We ran AM05 on Ga1 In2 P3 [P3m1] and found that its calculated width of the largest electronic gap close to E$_{F}$ is 0.563 eV and its calculated energy of the lowest unoccupied state relative to the highest occupied state is 0.563 eV. When a neutral Nb vacancy in NbMoSSe3 [P3m1] (24-atom cell, from the pure elements) is calculated with optB88-vdW (remark: doubtful: it includes the strain energy of another functional's geometry), the energy of formation is 3.51 eV.